DFT results

Q: What does r2SCAN give for Na on In's site in ZnInGaO4 in R3m (ordered model, neutral)?
A: The displacement of Na from the lattice site is 0.32 Å.